DFT results

[r²SCAN] MoRu4Co (R3, no. 146), -0.8% biaxial strain in the (0001) plane (remark: without LO-TO splitting): highest optical phonon frequency at Γ = 243 cm^-1
[GGA-PBEsol] Ti3VCr2N6 (C2/m) (remark: doubtful): magnetic moment = 0.18 Bohr magnetons per atom